Simulation summary

Zr3S2Se4 (space group P-3m1), (0001) biaxial strain, ε = -2% by rVV10+SOC => lowest Γ-point phonon frequency excluding acoustic modes (imaginary reported as negative) 21.96 cm⁻¹
BaRh2As (barium rhodium arsenide) (space group R-3m) by PBEsol => V/N 21 Å3/atom